First-principles data

Formula	Symmetry	System	Method	Remark	Result
Al<sub>4</sub>Ti<sub>2</sub>Y	I4/mmm, tetragonal	(1 0 0) slab, 3.4 Å thick film	HISS	doubtful: it includes the strain energy of another functional's geometry	surface energy 1.95 J/m2
C<sub>2</sub>PSeTi<sub>4</sub>	P-6m2, hexagonal	neutral missing Ti atom (V<sub>Ti</sub>) (site 1 of 2), calculated in a cell of 32 atoms	PBEsol	-	density of states within about 0.4 eV of the Fermi level 0.445 states/eV per atom